Relaxed structures from a DFT study of these cases:
- N on O's site with added H near the interface of amorphous HfO2 on amorphous InGa3Zn2O8
- N on O's site near the interface of amorphous HfO2 on amorphous InGa3Zn2O8

They can include metastable forms and reference structures, such as a clean host or a free molecule. Learned potentials proposed many of the starting structures, and made any amorphous part.

A periodic cell (Ga30HHf40In10NO159Zn20, charge +4), relaxed in r2SCAN:
261
Lattice="11 0 0 0 11 0 0 0 25.96" pbc="T T T"
Ga 0.896 4.915 0.191
O 0.628 1.409 0.449
Ga 1.851 9.384 0.564
O 4.401 10.967 0.654
O 4.549 5.751 0.757
O 0.619 8.042 0.802
O 3.49 8.479 0.926
Zn 4.849 1.87 0.955
O 10.291 5.862 0.958
In 9.713 2.472 1.057
O 7.723 9.979 1.333
O 1.85 5.603 1.676
O 7.231 5.884 1.702
Zn 7.313 0.86 1.764
Zn 7.146 7.985 1.777
In 9.808 9.865 1.858
O 1.027 10.376 1.945
Zn 5.743 4.592 2.032
O 3.202 1.99 2.091
Ga 4.562 9.796 2.119
Ga 1.423 1.326 2.163
O 6.231 2.643 2.168
Zn 2.697 3.863 2.298
Ga 0.486 6.839 2.298
O 9.131 7.843 2.339
In 3.48 6.835 2.443
O 9.374 0.903 2.479
O 0.795 3.152 2.526
Ga 8.932 5.577 2.527
O 8.909 3.703 2.558
O 5.314 8.113 2.838
O 5.808 0.086 3.032
O 1.684 7.896 3.237
O 4.15 4.801 3.291
O 3.363 10.219 3.469
O 10.588 5.817 3.578
Zn 4.108 1.08 3.659
Zn 7.532 2.915 3.661
Ga 1.524 9.726 3.73
Ga 0.296 4.162 4.002
O 1.162 0.781 4.055
O 10.281 9.701 4.097
O 8.137 6.098 4.242
In 10.062 0.86 4.511
In 9.062 7.964 4.49
Ga 6.73 10.662 4.543
O 3.638 6.939 4.708
Ga 5.508 7.87 4.703
O 7.123 8.906 4.767
O 7.983 1.04 4.943
Ga 3.568 5.058 5.045
O 3.662 2.147 5.149
O 10.283 3.007 5.054
O 1.749 4.691 5.08
O 6.64 3.619 5.192
Ga 7.276 5.271 5.587
O 1.651 9.409 5.612
O 5.899 6.444 5.798
In 1.937 1.312 5.942
Ga 2.763 8.024 5.917
O 5.846 0.238 6.064
Zn 5.039 2.931 6.176
O 4.535 8.728 6.307
O 9.742 7.869 6.475
Zn 10.94 9.364 6.527
O 10.829 0.391 6.585
Ga 7.43 1.212 6.754
O 3.887 4.55 6.842
Ga 10.394 3.333 6.851
Zn 1.615 5.177 7.027
Ga 4.672 10.373 7.163
O 1.133 2.754 7.252
O 8.103 5.289 7.263
O 2.039 7.116 7.335
O 3 0.149 7.374
Zn 5.477 7.291 7.441
O 10.731 5.029 7.461
O 6.23 2.33 7.601
O 9.02 2.336 7.627
Ga 9.549 6.453 7.612
O 8.275 10.782 7.694
Ga 9.913 0.55 8.227
O 7.06 7.743 8.523
In 7.538 3.742 8.572
Ga 7.409 9.513 8.722
O 0.164 9.82 8.706
Ga 1.992 10.329 8.714
Ga 4.092 4.624 8.769
O 5.681 10.341 8.761
Zn 1.867 2.466 8.927
O 4.436 6.702 8.932
Ga 2.623 7.259 9.118
O 3.784 2.773 9.209
O 3.282 9.117 9.194
Zn 5.413 1.564 9.305
O 9.859 7.085 9.345
O 5.815 4.593 9.441
O 2.387 5.329 9.409
O 1.937 0.67 9.941
O 9.952 1.085 10.03
O 7.136 2.216 10.07
In 6.265 6.56 10.112
Ga 10.56 8.654 10.18
O 8.66 9.57 10.174
O 8.081 5.087 10.386
O 1.3 7.733 10.424
Ga 4.499 9.847 10.46
O 1.338 3.087 10.687
Ga 9.568 6.018 10.83
O 4.729 0.604 10.914
Ga 8.361 1.222 10.989
Zn 0.534 0.273 11.121
O 5.966 8.804 11.122
Ga 1.911 4.894 11.158
In 3.238 1.989 11.293
Zn 7.133 3.723 11.459
O 10.999 5.137 11.575
Ga 7.63 9.369 11.684
In 10.637 2.973 11.811
O 3.441 4.018 11.818
O 0.213 9.495 11.906
O 5.39 6.335 11.966
O 3.477 9.102 12.043
N 9.461 7.448 12.106
O 7.48 0.127 12.243
O 8.666 2.644 12.169
Ga 1.734 8.203 12.213
O 8.152 7.828 12.578
O 10.875 1.076 12.731
Ga 4.739 4.833 12.722
O 2.085 6.324 12.72
Zn 5.125 8.05 12.774
O 2.601 1.02 13.016
O 6.127 3.635 13.044
H 8.855 3.926 13.227
O 10.188 7.252 13.297
O 0.917 3.592 13.464
Zn 10.282 10.339 13.488
Zn 3.19 10.261 13.582
O 9.286 4.621 13.768
Hf 0.335 5.495 13.785
Hf 6.995 0.951 14.165
O 1.953 8.471 14.165
Hf 1.233 1.766 14.297
O 4.449 5.196 14.532
O 8.671 10.865 14.617
Zn 8.594 6.693 14.697
O 4.982 8.021 14.681
Hf 3.223 6.903 14.798
O 5.242 1.904 14.933
O 7.776 2.481 15.237
Hf 5.929 3.856 15.181
O 6.046 10.559 15.222
O 0.393 10.888 15.155
O 10.437 2.294 15.288
O 1.711 5.632 15.285
O 3.133 10.514 15.456
O 7.384 5.225 15.619
O 10.23 5.761 15.619
O 2.435 2.356 15.742
Hf 9.25 3.927 15.862
O 8.051 7.992 15.985
Hf 9.659 0.709 16.142
Hf 1.472 9.443 16.235
Hf 6.208 8.792 16.344
Hf 4.525 0.665 16.386
O 2.726 7.66 16.614
O 0.008 7.998 16.716
O 0.117 3.922 17.102
O 5.508 3.952 17.116
Hf 0.763 6.124 17.071
Hf 1.963 3.036 17.504
O 5.521 7.198 17.465
O 10.266 10.312 17.488
O 4.876 9.787 17.62
O 6.065 1.173 17.654
O 8.51 4.251 17.679
Hf 9.173 8.45 17.732
Hf 6.87 5.599 17.822
O 7.514 9.682 17.833
O 9.445 1.769 17.871
O 2.235 10.063 17.914
O 3.597 1.813 17.993
O 2.323 4.969 18.017
Hf 3.704 8.115 18.448
O 1.034 1.62 18.572
O 8.274 6.835 18.622
Hf 5.4 2.809 18.87
Hf 10.087 3.595 18.927
O 10.799 5.732 18.866
O 1.72 7.561 19.038
Hf 10.246 0.403 19.244
Hf 6.594 10.995 19.284
Hf 2.789 0.409 19.438
O 6.174 4.746 19.473
O 10.162 8.412 19.538
O 3.922 6.49 19.679
O 7.054 2.083 19.836
O 4.766 0.927 20.036
Hf 1.849 5.669 19.952
O 3.473 9.451 20.066
O 8.507 10.784 20.098
O 0.881 3.843 20.182
O 8.908 4.51 20.241
O 0.891 10.725 20.238
O 4.25 3.441 20.438
Hf 9.503 6.481 20.44
O 9.98 2.063 20.461
Hf 0.944 8.736 20.585
O 6.251 9.764 20.939
O 2.436 1.604 21.135
Hf 4.8 5.333 21.2
Hf 7.672 3.288 21.346
O 0.441 6.745 21.283
O 8.114 7.677 21.303
Hf 0.646 2.33 21.57
O 2.72 5.599 21.756
Hf 8.194 9.623 21.825
Hf 4.471 9.05 21.892
Hf 4.279 2.026 22.041
O 6.682 4.91 22.02
O 5.365 7.186 22.035
O 10.34 9.448 21.954
O 2.367 8.423 22.106
O 9.183 5.69 22.43
O 6.288 2.161 22.512
O 4.278 10.974 22.532
O 4.291 3.989 22.91
O 8.769 2.841 22.968
Hf 7.303 6.685 22.953
O 0.56 3.525 23.141
Hf 1.708 6.773 23.109
O 0.489 0.972 23.248
O 7.287 8.712 23.491
O 8.746 10.776 23.49
Hf 10.73 10.18 23.767
Hf 9.697 4.431 23.91
O 3.224 1.75 24.042
O 0.415 8.235 23.98
O 4.316 8.931 24.033
Hf 7.162 2.204 24.422
O 3.168 6.362 24.418
O 0.367 5.823 24.516
O 5.851 5.963 24.488
Hf 3.976 10.877 24.569
O 6.123 0.325 24.658
Hf 1.321 2.204 24.712
O 8.575 6.512 24.698
Hf 4.201 4.491 24.798
O 1.952 10.37 24.99
O 8.113 3.904 25.13
Hf 7.55 9.986 25.16
O 5.49 3.019 25.407
Hf 10.245 7.398 25.404
Hf 4.702 7.471 25.378
O 10.737 3.533 25.542
O 9.659 9.435 25.517
O 2.392 3.842 25.57
Zn 7.271 5.487 25.81
O 8.236 1.255 25.899
O 6.373 8.383 25.94

A periodic cell (Ga30HHf40In10NO159Zn20, charge +6), relaxed in r2SCAN:
261
Lattice="11 0 0 0 11 0 0 0 25.96" pbc="T T T"
O 6.366 8.398 -0.002
Ga 0.891 4.937 0.199
O 0.605 1.385 0.427
Ga 1.849 9.377 0.562
O 4.406 10.949 0.646
O 4.555 5.75 0.755
O 0.617 8.039 0.836
Zn 4.853 1.855 0.939
O 3.48 8.468 0.932
In 9.708 2.453 1.04
O 10.283 5.869 0.972
O 7.731 9.955 1.369
O 1.837 5.604 1.697
O 7.244 5.872 1.712
Zn 7.317 0.843 1.775
Zn 7.152 7.964 1.775
In 9.813 9.843 1.881
Zn 5.749 4.57 2.015
O 1.026 10.361 1.964
Ga 1.407 1.308 2.144
O 3.189 1.954 2.059
Ga 4.575 9.768 2.098
O 6.223 2.622 2.181
Zn 2.689 3.832 2.219
Ga 0.483 6.842 2.332
In 3.484 6.798 2.425
O 9.145 7.834 2.375
O 9.399 0.878 2.481
O 0.788 3.12 2.519
Ga 8.947 5.544 2.523
O 8.926 3.672 2.562
O 5.311 8.078 2.83
O 5.817 0.059 3.006
O 4.144 4.721 3.256
O 1.688 7.888 3.289
O 3.403 10.207 3.47
Zn 4.127 1.079 3.616
Zn 7.54 2.882 3.645
O 10.595 5.791 3.593
Ga 1.592 9.735 3.727
Ga 0.281 4.123 3.989
O 1.167 0.756 4.066
O 10.232 9.673 4.217
O 8.156 6.025 4.262
In 10.061 0.851 4.505
In 9.012 7.915 4.508
Ga 6.725 10.595 4.503
O 3.631 6.83 4.674
Ga 5.487 7.79 4.68
O 7.085 8.844 4.806
O 7.977 0.968 4.926
Ga 3.544 4.94 5.001
O 3.67 2.146 5.108
O 10.265 2.98 5.067
O 1.728 4.601 5.101
O 6.724 3.501 5.256
Ga 7.29 5.19 5.595
O 1.685 9.399 5.614
O 5.894 6.344 5.747
Ga 2.708 7.931 5.819
In 1.956 1.334 5.928
O 5.807 0.194 6.009
Zn 5.072 2.867 6.141
O 4.495 8.624 6.273
Zn 10.889 9.365 6.325
O 9.68 7.857 6.527
O 10.833 0.377 6.596
Ga 7.384 1.142 6.702
O 3.928 4.455 6.8
Ga 10.374 3.283 6.862
Zn 1.589 5.062 7.038
Ga 4.649 10.285 7.08
O 1.13 2.733 7.277
O 8.101 5.204 7.292
O 1.998 7.032 7.259
O 3.024 0.143 7.367
Zn 5.443 7.169 7.378
O 10.698 4.969 7.524
O 6.21 2.23 7.627
O 9.008 2.263 7.644
Ga 9.528 6.397 7.592
O 8.232 10.693 7.629
Ga 9.842 0.503 8.172
O 7.071 7.548 8.449
Ga 7.389 9.332 8.529
In 7.541 3.649 8.585
Ga 1.992 10.304 8.649
Ga 4.067 4.504 8.693
O 0.195 9.759 8.653
O 5.662 10.105 8.668
O 4.404 6.585 8.883
Zn 1.702 2.322 8.997
Ga 2.655 7.167 8.982
O 3.66 2.699 9.247
O 2.295 5.19 9.242
O 3.195 9.024 9.174
Zn 5.406 1.56 9.274
O 5.802 4.511 9.353
O 9.957 7.008 9.393
O 1.93 0.58 9.978
O 9.791 0.783 10.024
Ga 10.488 8.717 10.012
O 7.132 2.255 10.144
In 6.21 6.437 10.06
O 8.611 9.29 10.052
Ga 4.494 9.736 10.348
O 1.425 7.601 10.447
O 8.116 5.009 10.548
O 0.731 2.947 10.644
H 0.999 6.765 10.745
O 4.787 0.49 10.763
Ga 9.681 5.829 10.756
Ga 1.71 4.478 10.854
Ga 8.252 1.099 10.978
O 5.896 8.592 11.017
Zn 0.417 0.31 11.06
In 3.314 1.844 11.281
Ga 7.498 9.273 11.482
O 0.267 5.487 11.566
Zn 7.284 3.646 11.71
O 3.275 3.951 11.673
O 0.067 9.28 11.823
O 5.342 6.226 11.918
O 3.481 9.137 12.03
O 7.373 10.913 12.156
Ga 1.78 8.322 12.332
In 10.43 2.852 12.438
O 8.439 2.181 12.481
N 9.26 7.267 12.45
Ga 4.562 4.765 12.637
Zn 5.026 7.927 12.715
O 8.186 7.919 12.694
O 0.107 0.933 12.805
O 5.932 3.56 12.993
O 2.164 6.561 13
O 2.853 1.004 13.051
O 9.999 7.178 13.421
O 1.225 3.479 13.463
Zn 10.284 10.33 13.517
O 9.691 4.415 13.616
Zn 3.365 10.223 13.718
Hf 0.588 5.308 13.823
Hf 7.095 0.966 14.091
O 1.952 8.713 14.257
Hf 1.529 1.554 14.481
O 4.384 5.245 14.456
O 4.903 8.105 14.615
O 8.679 10.781 14.55
Hf 3.184 6.96 14.837
O 5.405 1.968 14.985
Hf 5.812 3.957 15.137
O 6.003 10.579 15.141
O 10.637 2.28 15.242
Zn 8.62 6.619 15.167
O 0.303 10.852 15.209
O 7.47 5.069 15.266
O 8.035 2.217 15.365
O 1.793 5.593 15.407
O 10.316 5.783 15.547
O 2.883 10.96 15.469
Hf 9.338 3.878 15.732
O 2.527 2.655 15.751
Hf 9.594 0.814 16.08
O 8.022 8.087 16.066
Hf 6.14 8.846 16.338
Hf 1.374 9.485 16.31
Hf 4.606 0.713 16.399
O 2.609 7.73 16.64
O 10.906 8.068 16.77
O 0.132 4.001 17.085
O 5.567 4.014 17.108
Hf 0.752 6.211 17.115
O 5.483 7.198 17.396
O 4.69 9.799 17.399
Hf 1.978 3.152 17.539
O 8.527 4.425 17.512
O 10.09 10.415 17.517
O 6.056 1.18 17.724
O 9.483 1.918 17.823
Hf 9.08 8.576 17.848
Hf 6.842 5.643 17.916
O 7.338 9.7 17.931
O 3.6 1.865 17.995
O 2.143 10.099 17.977
O 2.315 5.072 18.073
Hf 3.633 8.164 18.473
O 1.054 1.674 18.567
O 8.207 6.92 18.686
Hf 5.38 2.858 18.894
Hf 10.04 3.711 18.881
O 10.764 5.806 18.869
O 1.679 7.625 19.077
Hf 10.265 0.549 19.217
Hf 6.639 0.099 19.409
Hf 2.775 0.479 19.447
O 6.106 4.832 19.499
O 10.121 8.454 19.594
O 3.9 6.574 19.72
O 7.062 2.183 19.853
Hf 1.82 5.738 20.001
O 3.554 9.529 20.034
O 4.775 1.003 20.07
O 8.793 4.595 20.138
O 8.557 10.852 20.138
O 0.847 3.911 20.166
O 0.857 10.801 20.26
O 9.939 2.186 20.45
O 4.232 3.494 20.447
Hf 9.477 6.516 20.463
Hf 0.877 8.81 20.635
O 6.288 9.844 21.018
O 2.424 1.67 21.137
Hf 4.775 5.38 21.238
O 0.414 6.79 21.321
Hf 7.715 3.345 21.393
O 8.13 7.716 21.358
Hf 0.627 2.392 21.569
O 2.706 5.637 21.787
Hf 4.471 9.088 21.892
Hf 8.224 9.666 21.884
O 6.661 4.937 22.032
O 10.358 9.478 22.018
Hf 4.277 2.068 22.054
O 5.376 7.229 22.06
O 2.365 8.468 22.081
O 9.151 5.624 22.396
O 4.254 0.007 22.531
O 6.296 2.202 22.513
O 4.281 4.022 22.924
O 8.781 2.844 23.011
Hf 7.299 6.702 22.969
Hf 1.71 6.825 23.135
O 0.493 1.009 23.246
O 0.565 3.563 23.15
O 7.334 8.726 23.54
O 8.764 10.817 23.54
Hf 10.757 10.224 23.829
Hf 9.691 4.456 23.948
O 0.434 8.269 24.026
O 4.311 8.951 24.031
O 3.228 1.781 24.062
Hf 7.163 2.201 24.43
O 3.165 6.377 24.435
O 0.369 5.848 24.527
O 5.859 5.978 24.501
Hf 3.972 10.897 24.568
O 6.118 0.335 24.652
Hf 1.321 2.229 24.711
O 8.605 6.472 24.685
Hf 4.197 4.501 24.821
O 1.94 10.379 24.996
O 8.126 3.883 25.181
Hf 7.554 10.008 25.195
O 5.494 3.03 25.418
Hf 10.245 7.413 25.424
Hf 4.704 7.489 25.372
O 10.749 3.544 25.555
O 2.397 3.855 25.616
O 9.665 9.444 25.554
Zn 7.271 5.479 25.814
O 8.218 1.231 25.922

A periodic cell (Ga30HHf40In10NO159Zn20, charge +6), relaxed in r2SCAN:
261
Lattice="11 0 0 0 11 0 0 0 25.96" pbc="T T T"
O 6.353 8.418 0.003
Ga 0.888 4.945 0.191
O 0.609 1.396 0.427
Ga 1.847 9.399 0.567
O 4.383 10.953 0.641
O 4.56 5.758 0.751
Zn 4.867 1.851 0.929
O 0.561 8.11 0.878
O 3.468 8.472 0.932
In 9.724 2.462 1.046
O 10.297 5.887 0.966
O 7.754 9.964 1.361
O 1.847 5.634 1.669
O 7.237 5.875 1.714
Zn 7.339 0.853 1.759
Zn 7.145 7.976 1.772
In 9.834 9.835 1.872
O 3.202 1.967 2.046
Zn 5.755 4.567 2.006
O 1.057 10.395 1.975
Ga 1.424 1.322 2.14
Ga 4.552 9.779 2.098
O 6.241 2.625 2.18
Zn 2.698 3.846 2.157
Ga 0.513 6.859 2.331
In 3.503 6.799 2.43
O 9.111 7.82 2.371
O 9.409 0.888 2.478
O 0.803 3.138 2.503
Ga 8.956 5.589 2.513
O 8.957 3.708 2.556
O 5.307 8.094 2.834
O 5.818 0.065 2.962
O 4.14 4.721 3.228
O 1.722 7.901 3.289
O 3.407 10.235 3.491
Zn 4.152 1.106 3.603
Zn 7.574 2.904 3.626
O 10.618 5.818 3.587
Ga 1.586 9.749 3.743
Ga 0.269 4.132 3.967
O 1.177 0.788 4.078
O 10.273 9.674 4.15
O 8.191 6.037 4.268
Ga 6.731 10.585 4.445
In 10.072 0.833 4.505
In 9.042 7.936 4.504
O 3.642 6.797 4.677
Ga 5.5 7.794 4.678
O 7.103 8.851 4.797
O 7.976 0.959 4.897
O 3.701 2.256 5.046
Ga 3.526 4.894 4.972
O 10.256 2.985 5.054
O 1.711 4.578 5.112
O 6.779 3.498 5.261
Ga 7.317 5.202 5.587
O 1.679 9.38 5.617
O 5.925 6.356 5.738
Ga 2.711 7.915 5.793
O 5.758 0.198 5.923
In 1.991 1.448 5.88
Zn 5.097 2.923 6.13
O 4.503 8.62 6.253
Zn 10.939 9.333 6.446
O 9.664 7.88 6.528
O 10.824 0.359 6.606
Ga 7.288 1.134 6.627
Ga 10.386 3.353 6.833
O 3.963 4.481 6.784
Zn 1.605 5.102 7.048
Ga 4.619 10.296 7.03
O 3.024 0.201 7.284
O 1.122 2.76 7.257
O 8.094 5.229 7.3
O 2.02 7.054 7.265
Zn 5.417 7.134 7.367
O 10.704 5.028 7.497
O 6.204 2.231 7.61
Ga 9.508 6.427 7.597
O 8.189 10.747 7.577
O 9.059 2.353 7.693
Ga 9.777 0.623 8.085
O 7.046 7.599 8.428
Ga 7.295 9.385 8.438
In 7.519 3.662 8.565
O 0.314 9.591 8.582
O 5.633 10.227 8.629
Ga 2.027 10.326 8.561
Ga 4.077 4.476 8.685
O 4.424 6.589 8.904
Zn 1.72 2.355 8.964
Ga 2.692 7.173 8.991
O 3.251 9.064 9.101
O 3.689 2.671 9.211
O 2.308 5.141 9.152
Zn 5.392 1.519 9.279
O 5.806 4.529 9.341
O 9.925 7.032 9.404
O 1.869 0.57 9.899
O 9.706 0.565 9.984
Ga 0.053 8.408 9.958
O 8.483 9.388 9.996
H 9.068 10.227 9.985
O 7.107 2.28 10.119
In 6.233 6.452 10.057
Ga 4.44 9.76 10.372
O 1.562 7.448 10.465
O 8.097 5.097 10.555
O 0.948 2.938 10.689
O 4.71 0.509 10.799
Ga 1.723 4.639 10.833
Ga 9.685 5.884 10.792
Ga 8.251 1.205 10.99
O 5.884 8.619 11.008
Zn 0.454 0.178 11.066
In 3.205 1.907 11.255
Ga 7.432 9.357 11.506
O 3.299 4.032 11.627
Zn 7.298 3.733 11.714
O 0.145 5.273 11.653
O 0.154 9.212 11.744
O 5.44 6.216 11.95
O 3.495 9.074 12.02
O 7.375 0.009 12.159
Ga 1.824 8.159 12.27
O 8.539 2.324 12.391
In 10.529 2.911 12.38
N 9.286 7.335 12.451
Ga 4.596 4.761 12.635
O 0.045 0.913 12.749
Zn 5.051 7.909 12.73
O 8.28 8.092 12.694
O 2.778 0.974 13
O 5.96 3.533 13.003
O 2.18 6.439 13.015
O 10.007 7.177 13.427
O 1.257 3.431 13.538
Zn 10.25 10.341 13.524
Zn 3.295 10.189 13.646
O 9.721 4.359 13.731
Hf 0.591 5.262 13.888
Hf 7.031 0.962 14.124
O 1.961 8.62 14.223
Hf 1.505 1.512 14.478
O 4.405 5.22 14.457
O 8.639 10.785 14.547
O 4.918 8.068 14.63
Hf 3.196 6.923 14.846
O 5.363 1.969 14.998
O 5.973 10.585 15.147
Hf 5.833 3.948 15.15
Zn 8.643 6.612 15.204
O 0.277 10.799 15.193
O 10.646 2.231 15.288
O 7.473 5.08 15.311
O 8.006 2.221 15.364
O 2.877 10.883 15.414
O 1.817 5.552 15.459
O 10.331 5.791 15.598
O 2.575 2.52 15.777
Hf 9.346 3.851 15.762
Hf 9.562 0.79 16.088
O 8.012 8.092 16.064
Hf 6.122 8.848 16.345
Hf 1.398 9.456 16.283
Hf 4.525 0.734 16.403
O 2.616 7.71 16.648
O 10.91 8.075 16.784
O 0.129 3.988 17.094
O 5.552 4.011 17.114
Hf 0.762 6.222 17.143
O 5.475 7.202 17.413
O 4.664 9.796 17.402
Hf 1.963 3.135 17.526
O 8.523 4.421 17.544
O 10.047 10.417 17.529
O 6.014 1.17 17.712
O 9.465 1.921 17.82
Hf 9.07 8.571 17.849
Hf 6.842 5.635 17.919
O 7.32 9.694 17.932
O 2.113 10.133 17.95
O 3.579 1.864 18.03
O 2.316 5.037 18.101
Hf 3.64 8.149 18.476
O 1.032 1.698 18.593
O 8.202 6.916 18.69
Hf 5.366 2.854 18.896
Hf 10.037 3.709 18.896
O 10.763 5.798 18.879
O 1.678 7.609 19.067
Hf 10.246 0.55 19.218
Hf 6.617 0.093 19.398
Hf 2.758 0.475 19.46
O 6.111 4.819 19.505
O 10.12 8.447 19.592
O 3.905 6.569 19.727
O 7.05 2.172 19.84
Hf 1.82 5.724 20.017
O 3.523 9.524 20.03
O 4.763 0.998 20.079
O 8.539 10.849 20.132
O 0.824 3.919 20.206
O 8.799 4.596 20.165
O 0.84 10.799 20.26
O 9.918 2.182 20.455
O 4.227 3.493 20.455
Hf 9.476 6.521 20.473
Hf 0.877 8.806 20.626
O 6.272 9.836 21.006
O 2.412 1.668 21.147
Hf 4.781 5.377 21.245
O 0.417 6.793 21.324
Hf 7.702 3.334 21.381
O 8.117 7.72 21.353
Hf 0.611 2.385 21.575
O 2.711 5.64 21.797
Hf 4.463 9.087 21.891
Hf 8.211 9.669 21.876
O 6.669 4.939 22.036
O 10.35 9.467 22.016
Hf 4.27 2.067 22.055
O 5.37 7.229 22.062
O 2.36 8.473 22.08
O 9.159 5.658 22.415
O 4.25 0.006 22.53
O 6.292 2.199 22.512
O 4.287 4.025 22.928
O 8.782 2.853 22.998
Hf 7.296 6.71 22.972
Hf 1.711 6.833 23.137
O 0.564 3.562 23.155
O 0.484 1.011 23.253
O 7.315 8.737 23.534
O 8.752 10.825 23.525
Hf 10.747 10.223 23.82
Hf 9.693 4.458 23.937
O 0.448 8.278 24.039
O 4.302 8.953 24.028
O 3.227 1.785 24.059
Hf 7.166 2.212 24.425
O 3.16 6.379 24.442
O 0.366 5.856 24.523
O 5.855 5.989 24.5
Hf 3.965 10.9 24.565
O 6.114 0.348 24.665
Hf 1.32 2.231 24.711
O 8.592 6.508 24.699
Hf 4.2 4.509 24.823
O 1.936 10.39 24.994
O 8.12 3.904 25.159
Hf 7.552 10.014 25.188
O 5.499 3.04 25.422
Hf 10.242 7.419 25.423
Hf 4.699 7.497 25.372
O 9.655 9.451 25.531
O 10.748 3.554 25.552
O 2.401 3.856 25.63
Zn 7.27 5.493 25.815
O 8.231 1.251 25.912
